Formula	Space group	Case	Theory	Remark	Spin-spin dipolar zero-field splitting parameter D [MHz]	Unsigned ZFS E value (electron spin dipolar term only) [MHz]
4H-silicon carbide	-	complex formed by S on the C site and a missing Si atom, 4H polytype, charge 0, spin 1, on the hexagonal site of C and the hexagonal site of Si, about Cs symmetry	PBEsol on HSE06 geometries	such values missed their lab check; not corrected for spin contamination; values under 150 MHz may be the supercell's	1712	107
C	Fd-3m	Li on C's site, charge -1, spin 1, about Cs symmetry	r2SCAN on HSE06 geometries	such values missed their lab check; not corrected for spin contamination; D's sign means little	2212	716
zinc blende boron nitride	-	complex formed by O on the N site and a missing B atom, charge 0, spin 1, about C3v symmetry	DFT-HSE06	such values missed their lab check; not corrected for spin contamination	3875	0.00